HSE03 run on Mg2Cd3S4Se (Imm2), (100) face, slab thickness = 8.2 Å finished: calculated minimum direct band gap = 2.884 eV
HSE06 run on PbBiSbO6 (P312) finished: electron effective mass = 0.43 mₑ
rVV10 run on SnGeSSe3 (Cm), atomically thin sheet, 1 ML (remark: doubtful) finished: E_vac − E_VBM = 5.87 eV
PET-OMat-S (machine-learned potential) run on BaPd2Ga (Pmmn), neutral Ba interstitial, 32-atom supercell, referenced to the pure elements finished: formation enthalpy = 2.10 eV
EAM (force field) run on Ag3Al7 (C2/m), (110) face, slab thickness = 8.7 Å finished: surface energy per unit area = 1.11 J/m2
r2SCAN run on WMo4S4Se6 (Cm), atomically thin sheet, 2L finished: harmonic average of the effective mass of holes over crystal directions = 1.211 mₑ
AM05 run on Ru2CuAl3 (P4/nmm) finished: electronic DOS in a window of about ±0.4 eV centered on the Fermi energy = 0.348 states/eV per atom
PBEsol run on BaRhTeO6, (11-20) film, about 8 Å thick (on the ordered crystal's own axes), with S for the outermost O finished: E_vac − EF = 5.43 eV
r²SCAN+D3(BJ) run on CuIn2AsS2 (I-4m2), (100) surface, 4.1 Å film finished: E_vac − E_VBM = 5.16 eV
HSE06 run on MgY4AuZn2 (R-3m), Mn atom occupying a Mg lattice site, substitution level 1/4 finished: electronic DOS in a window of about ±0.4 eV centered on the Fermi energy = 0.562 states/eV per atom, spin polarisation in the vicinity of the Fermi level = -0.10 %, total spin moment ms of the cell = 4.237 μB, largest atomic spin magnetic moment = 4.718 μB
HSE06 run on orthorhombic chromium monoboride, (100) face, slab thickness = 5.8 Å finished: E_vac − EF = 4.33 eV [experiment: CrB (Cmcm): work function 3.03 eV (298 K)]
PBEsol run on Ti4AlSb (C2/m), (110) face, slab thickness = 3.4 Å finished: E_vac − EF = 3.24 eV
r2SCAN run on TiSi2C3 (P3m1), (11-20) face, slab thickness = 9.4 Å finished: electron affinity χ = 3.82 eV
MACE-MPA-0 (machine-learned potential) run on PbN2S2 (P212121), neutral missing N atom (1-fold site), 40-atom supercell, referenced to the pure elements (remark: doubtful: it includes the strain energy of another functional's geometry) finished: formation enthalpy = -0.10 eV
PBEsol run on Si7C5 (Pm), neutral missing Si atom (site 7 of 7), cell size N_atoms = 24 finished: electronic DOS in a window of about ±0.4 eV centered on the Fermi energy = 0.192 states/eV per atom
r²SCAN+SOC run on Sc3Cu2Ga3 (Cmcm), Hf atom occupying a Sc lattice site (next to 4 Cu, 7 Ga and 4 Sc), substitution level 1/18 (remark: doubtful: it includes the strain energy of another functional's geometry) finished: energy of substitution = 0.38 eV
HSE12s run on NbMo3 (Fm-3m), (110) face, slab thickness = 4.5 Å (remark: doubtful: it includes the strain energy of another functional's geometry) finished: surface energy per unit area = 3.07 J/m2
PBEsol run on Sc2In3AlN6 (P31m), O substituting for N (next to 3 In and 1 Sc), 16.7% O finished: power reflection coefficient at 589 nm = 15.57 %, refractive index at a wavelength of 589 nm = 2.262, optical extinction coefficient at a wavelength of 589 nm = 0.277, refractive index at a wavelength of 193 nm = 1.886, optical extinction coefficient at a wavelength of 193 nm = 1.764
PET-OMAD-S (machine-learned potential) run on La2Zn2SiGe (C2/m) finished: bulk elastic modulus = 74 GPa
SCAN+rVV10 run on IrPtSn4 (P4/mmm) finished: electronic DOS in a window of about ±0.2 eV centered on the Fermi energy = 0.215 states/eV per atom
HSEsol+SOC run on CsTiSeS2 (P-1), (100) face, slab thickness = 10.8 Å finished: calculated energy band gap = 1.90 eV
r2SCAN run on iron monoarsenide, (001) slab, approximately 9 Å thick, with P on the outermost As sites (remark: doubtful) finished: E_vac − EF = 4.93 eV
SG4 run on B20 nickel monosilicide (P213), Sn atom occupying a Si lattice site, substitution level 1/16 finished: energy of substitution = 1.53 eV
AM05 run on C40 titanium disilicide (P6222), Cd atom occupying a Si lattice site, x_Cd = 5.56% finished: electronic DOS in a window of about ±0.4 eV centered on the Fermi energy = 0.515 states/eV per atom
PBEsol run on PtNiSi (P4/nmm), Ge substituting for Si, 1 in 8 finished: energy of substitution = 0.87 eV
WC run on MoAl (P4/nmm), (100) face, slab thickness = 9.6 Å (remark: doubtful: it includes the strain energy of another functional's geometry) finished: surface energy per unit area = 2.78 J/m2
r2SCAN run on TaNiSi (R-3m), Al atom occupying a Si lattice site, substitution level 1/8 finished: a-axis length = 3.883 Å, c-axis lattice parameter = 20.87 Å, average distance from the impurity site to the 4 nearest atoms = 2.409 Å, relative change in volume per atom = 0.863 %
r²SCAN+rVV10 run on PdMoP2 (P63/mmc), neutral P interstitial, cell size N_atoms = 32 finished: electronic DOS in a window of about ±0.4 eV centered on the Fermi energy = 0.321 states/eV per atom
r²SCAN+D3(BJ)-ATM run on Ti2WCu (P4/mmm), neutral Ti vacancy, 32-atom cell, from the pure elements finished: formation enthalpy = 3.46 eV
r2SCAN run on CoPTe (Pbca) finished: bulk elastic modulus = 120 GPa
PBEsol run on Bi2OSF2 (Pmc21), (110) surface, 3.4 Å film finished: surface energy per unit area = 0.34 J/m2
HSE03 run on InSe2 (C2/m), atomically thin sheet, 1 ML finished: calculated energy band gap = 1.22 eV